[r2SCAN+rVV10] SrAs₂S₄ in No. 1: stiffness coefficient c44 = 4.3 GPa, stiffness coefficient c55 = 2.9 GPa, stiffness coefficient c66 = 16.6 GPa, stiffness coefficient c14 = 1.3 GPa, stiffness coefficient c15 = -2.6 GPa, stiffness coefficient c16 = -6.5 GPa
[DFT (r2SCAN)] Pd₂NbGa in No. 123: L* = 77, CIE a* = 5, color parameter b* = 8, CIELAB chroma C* = 9